DFT results

Within DFT-r2SCAN, Ta3InC2S2 (P63/mmc) is found to have a net spin moment of 0.00 μ_B/atom. Within r2SCAN+rVV10, Sr₃Pt₂Sb₂IF (R3m) is found to have a net spin moment of 0.00 μ_B/atom. Within DFT-r2SCAN, antifluorite magnesium silicide is found to have a net spin moment of 0.00 μ_B/atom. Within DFT-r2SCAN, CaSn₄Te₅ (C2/m) is found to have a net spin moment of 0.00 μ_B/atom. Within DFT-r2SCAN, OsRh₂Ir₃ (Cmmm) is found to have a net spin moment of 0.00 μ_B/atom. TbBeP (P6₃/mmc) was studied in DFT-r2SCAN (remark: 4f moments left out), where its net spin moment equals 0.00 μ_B/atom. P₁₅S₂ (P1̄) was studied in r2SCAN+rVV10, where its net spin moment equals 0.00 μ_B/atom. Ta12Ge2C11 (P-3m1) was studied in DFT-r2SCAN, where its net spin moment equals 0.00 μ_B/atom.